the gas-phase reaction AlH(CH3)Cl → AlCl + CH4 by optB88-vdW//PBE0-D3(BJ) (remark: the same calculation in ωB97M-V missed its lab check on main-group barriers) -> activation enthalpy ΔH‡ at 298 K, one step 300.5 kJ mol⁻¹
CH3CHCH3* -> CH3CHCH2* + H* on γ-TiAl(110) with Al termination by r2SCAN+rVV10//rev-vdW-DF2 (remark: not checked against measurements; the slab's lower magnetic state isn't used) -> reaction energy with each species adsorbed separately -0.02 eV
rutile (100) TiO2/HfO2 SL, 3 and 1 cation planes in turn, stress-free, space group P2, the ideal rutile cell's axes, single domain at 0 K and fixed strain by LDA (remark: the same calculation in r2SCAN+rVV10 missed its lab check; the cell is polar, so this may be a frozen ferroelectric's response; undoped rutile TiO2 comes out much too soft) -> smallest eigenvalue of the static dielectric tensor 69.4, intermediate principal static dielectric constant 84.5, static dielectric constant κ along the highest-permittivity principal axis 192
a shorted capacitor of wurtzite Al0.75Sc0.25N (0001) between Co(0001) electrodes, 8 cation planes thick, ordered alloy with zigzag chains of the rarer cation, hcp Co strained to fit the film, abrupt single-domain model by r2SCAN+rVV10 (remark: not checked against measurements; an electrode reconstructed) -> P⊥ (E = 0, mid-film structure, vs. layered hexagonal) 118.3 μC/cm², electric displacement field at the center of the film 119.3 μC/cm², mid-film ε⊥ (vs. bulk clamped to the film's in-plane lattice) 0.1 %
CuAl2 intermetallic [I4/mcm, tetragonal], C-O interstitial pair, θ phase, 96-atom host supercell, pair separation 3.50 Å, 1 common host neighbor, C coordinated by 5 Al and O by 4 Al by r²SCAN -> V_rel(pair) − ΣV_rel(isolated defects) -0.3 Å3, largest displacement among the host lattice atoms 0.51 angstrom, Bader charge on C -2.90 e, shortest C-Al interatomic distance 1.94 angstrom, Bader charge on O -1.82 e, shortest O-Al interatomic distance 1.92 angstrom
α-cristobalite SiO2(101) with 4.9 Si-H per nm², reaction Si-H* + Ru(tmm)(CO)3 → Si-Ru(CO)3(tmm·H)* (Ru(tmm)(CO)3 = tricarbonyl(trimethylenemethane)ruthenium), 1.63 nm² cell by r2SCAN+rVV10 (remark: not checked against measurements) -> E(adsorbed products) − E(separated reactants) -0.46 eV
fluorine-terminated bixbyite-type In2O3(111) with a F surface density of 3.4 nm⁻², reaction In* + 3 F* + H(Me2amd)(g) → In vacancy + InF2(Me2amd)(g) + HF(g) (Me2amd = N,N'-dimethylacetamidinate) at a top In atom (originally bonded to 3 O and 3 F), lateral cell area of 1.78 nm² by r2SCAN+rVV10 (remark: this method missed its lab check on which materials etch) -> overall reaction energy per atom removed 5.88 eV
amorphous mixed oxide of indium, gallium and zinc in the atomic proportions 1:3:2, In atom (bonded to 5 O at 2.05 to 2.25 Å), non-defective cell, melt-quench realization 3 by LAK on r2SCAN geometries (remark: such values missed their lab check, which had only other elements; a learned potential made the glass) -> indium-115 quadrupolar coupling C_Q -228 MHz
Ir [Fm-3m], free-standing 1.68 nm diameter [100] nanowire, 60 atoms per repeat by r²SCAN (remark: not checked against measurements) -> energy ΔE above the bulk crystalline phase (T = 0 K) 0.711 eV per atom, excess energy per unit nominal surface area at 0 K 3.35 J m-2
gas-phase reaction ScH3 + NH3 → ScH2(NH2) + H2 by r2SCAN-D4//PBE0-D3(BJ) (remark: not checked against measurements) -> 298 K reaction enthalpy -128.7 kJ mol⁻¹
monoclinic ZrO2 [P21/c, monoclinic], Al_Zr-F_i associate, charge state -2, at the O site coordinated by 3 Zr at 2.05–2.16 Å by r²SCAN -> Bader partial charge q on one oxygen atom lying 1.6 Å from the defect center -1.28 e, Bader partial charge q on one zirconium atom lying 2.0 Å from the defect center 2.66 e, Bader partial charge q on one oxygen atom lying 2.0 Å from the defect center -1.47 e, Bader partial charge q on one oxygen atom lying 2.1 Å from the defect center -1.42 e, Bader partial charge q on one zirconium atom lying 2.1 Å from the defect center 2.66 e, Bader partial charge q on one oxygen atom lying 2.6 Å from the defect center -1.39 e
short-circuited Mo(110)/Hf0.5Zr0.5O2(001)/Mo(110) capacitor with a polar Pca2_1 film, 8 cation planes thick, ordered alloy, bcc Mo strained to fit the film, abrupt single-domain model, polarization counted from cubic fluorite, with 1/2 O removed for each outermost cation at its top interface, at the bottom electrode by PBEsol on r2SCAN+rVV10 geometries (remark: the same calculation in r2SCAN+rVV10 missed its lab check; includes any change in the interface's bonding) -> n-type SBH difference between polarization states (away from minus toward the electrode) 0.13 eV
outward diffusion of H at the Si-terminated C54-TiSi2(111) surface, axes a < b < c, the most weakly bound atom of an adsorbed layer of 10.3 H atoms/nm² (7 per cell), with the others left on the surface, from its most stable site 2.15 to 4.3 Å deep to that up to 2.15 Å deep by BEEF-vdW on rescaled rev-vdW-DF2 geometries (remark: not checked against measurements; the clean surface is partly reconstructed; the shallow and deep sites lie at nearly one depth; the layer reconstructs the surface, and other reconstructions may be lower) -> overall classical barrier height (ZPE excluded) 0.11 eV
unsupported (110) thin film of fluorite-structured CeO2 (Fm-3m) with 7 cation layers, before adsorption by one-shot HSE06 on r2SCAN+rVV10 orbitals and geometries (remark: this method missed its lab check; the k-mesh can miss a band edge) -> ionisation energy from the bulk band edge (mean of both faces) 6.03 eV
hydroxylated m-HfO2(-111) with 2.3 terminal and 2.3 bridging OH groups per nm², reaction O-Hf(C5H5)(NMe2)2* + O3 → O-Hf(C5H5)(NMe2)(NMeCH2-OOOH)* (oxidant's insertion; following O-H* + HfCp(NMe2)3 → O-Hf(C5H5)(NMe2)2* + HNMe2; the grafted Hf is bonded to two O of the surface), 1.31 nm² slab cell by rev-vdW-DF2//r2SCAN+rVV10 (remark: not checked against measurements; an electron probably moves on adsorption; the surface has already gained unpaired spins) -> E_ads before reaction (negative = bound) -1.07 eV
aqueous equilibrium [MoO3Cl]⁻ + Cl⁻ + H2O + H⁺ ⇌ [MoO2Cl2(OH)(H2O)]⁻ by r2SCAN-D4/SMD//B3LYP-D4 with 12 explicit outer waters (remark: not checked against measurements, and ωB97M-V/SMD's mean absolute error on binding constants is 1.8 log units) -> log Keq at 25 °C -4.0
N2H4 on free-standing single-layer h-BN, undissociated, 0.74 molecules/nm² by r2SCAN+rVV10 (remark: not checked against measurements) -> adsorption energy E_ads (negative = exothermic) -0.24 eV
Si(100)-(2×1) with mixed OH/H termination, one OH and one H on every dimer, all OH on a common side of the row, etch step (*Si)2(*SiH)Si(OH) + HBr(g) → (*Si)2(*SiH)SiBr + H2O(g) (HBr replacing OH), lateral cell area of 1.18 nm² by ωB97M-V//r2SCAN+rVV10 with a CCSD(T) cluster correction (remark: not checked against measurements) -> E_ads before reaction (negative = bound) -0.37 eV, E_rxn, isolated reactants to isolated products -0.29 eV, ΔE_rxn (separated reactants → adsorbed products, before desorption) -0.66 eV, E_des of the gaseous product 0.37 eV
transition structure for MoO(SiH2ClO)ClI2 formation by gas-phase addition of SiH2Cl2 to MoO2I2, reaction path with 2S+1 = 1 by ωB97X-D3(BJ) -> abs(ν_imag) 149 cm^-1, sum of Hirshfeld atomic charges Σq over the fragment from reactant 1 0.04 e
gaseous (SiF3)2O, name: hexafluorodisiloxane by CCSD(T)//ωB97X-D3(BJ) (remark: not checked against measurements; the ion is at best metastable) -> vertical detachment energy (VDE) of the anion 2.77 eV
wurtzite-structure GaN containing 33.3 at.% zinc and 16.7 at.% niobium relative to total cations, zero stress, single Ga24Zn16Nb8N48 SQS, homogeneous polarization switching via the nonpolar h-BN-like phase by PBEsol (remark: not checked against measurements) -> barrier height for polarization switching 196.5 meV per formula unit, E_reversed − E_initial (dopants fixed in place) -5.4 meV per formula unit, ½ΔP on switching, c-axis component 122.3 μC/cm²
amorphous mixed oxide of indium, gallium and zinc in the atomic proportions 1:1:2, Ga atom (with a share of the trapped electrons; neighbours O at 1.84, 1.89 and 1.98 Å; nearest metal Zn at 2.45 Å; 2.1 Å from the defect) at an O vacancy (charge 0; the missing O was bonded to 1 In, 1 Ga and 2 Zn; nearest metals Zn at 1.8 Å, Ga at 2.1 Å, In at 2.5 Å, Zn at 2.6 Å and Zn at 2.9 Å) by r²SCAN (remark: not checked against measurements; a learned potential made the glass; with the core hole its sign may differ) -> ΔEB(Ga 1s, initial state) with respect to the pristine-film Ga average -0.20 eV, initial-state gallium 1s core-electron binding energy minus that of the same atom without the defect -0.21 eV
near-interfacial O vacancy in the am-Al2O3/ZnO(11-20) heterostructure, 0.5 Å into the ZnO from interface 1, total charge 0, reaction: the O vacancy + H2 → 2 H on its cations by RPBE (remark: one path at one site in one model; the H2 is bound to the site; not checked against measurements) -> initial-state energy, EIS, with the lone neutral site and H2 in the gas phase as the energy zero 1.18 eV, relative energy of the transition state (zero: separated neutral site and H2 gas molecule) 1.99 eV, EFS relative to neutral site + H2(g) 0.61 eV
isolated neutral Na–Lu atom pair, lowest electronic state found, relative to the separated-atom limit by scalar-relativistic LDA (remark: not checked against measurements) -> pair potential V(r) at r = 0.25 Å 7462.1 eV, pair potential V(r) at r = 0.3 Å 4787.5 eV, pair potential V(r) at r = 0.35 Å 3164.6 eV, pair potential V(r) at r = 0.4 Å 2177.1 eV, pair potential V(r) at r = 0.45 Å 1548.7 eV, pair potential V(r) at r = 0.5 Å 1125.6 eV